According to r2SCAN meta-GGA, the O_S–F_S pair in molybdenite (MoS2) (P63/mmc) (2H polytype, at the measured lattice, charge 0, Cs symmetry) has a mean separation of the defect's oxygen atom from 3 neighbouring molybdenum atoms of 2.036 Å, a mean separation of the defect's fluorine atom from 2 neighbouring molybdenum atoms of 2.149 Å and a net μ_spin of 1 Bohr magnetons.